* monolayer Ga2Se3 in the α-In2Se3 structure, at -4% biaxial strain, in a form with sixfold metals and the middle anion centred (AbCaB), on the polar form's lattice: r²SCAN (remark: not checked against measurements) total energy minus that of the polar structure 337.04 meV per 5-atom cell
* monolayer α-In2Se3, at -4% biaxial strain, in a form with sixfold metals and the middle anion moved along a lattice vector, on the polar form's lattice: r2SCAN+rVV10 (remark: not checked against measurements) total energy minus that of the polar structure -91.78 meV per 5-atom cell
* monolayer In2S3 in the α-In2Se3 structure, at -1% biaxial strain, in a form with sixfold metals and the middle anion moved along a lattice vector, on the polar form's lattice: DFT-LDA (remark: not checked against measurements) total energy minus that of the polar structure -77.55 meV per 5-atom cell